Q: What does optB88-vdW//rev-vdW-DF2 give for H2 adsorbed on Mo(110) precovered with 1.8 CH2CHCHCH2 per nm² (1.12 nm² cell) (remark: the same calculation in rev-vdW-DF2 missed its lab check on clean surfaces; the layer has a lower arrangement that the search missed)?
A: The adsorption energy (negative if bound) is -0.41 eV.